DFT results

formula, symmetry, system, functional, result
NiBi2, C2/m, under uniaxial strain of +1.6% in the [001] direction, PET-OMat-S (machine-learned potential), frequency of the lowest Γ-point optical mode (negative values denote imaginary frequencies) 54.55 cm^-1
K5H4F, Immm, -, DFT (PBEsol), frequency of the lowest Γ-point optical mode (negative values denote imaginary frequencies) 74.60 cm^-1; average high-frequency dielectric constant 2.662; polarization-averaged long-wavelength refractive index 1.631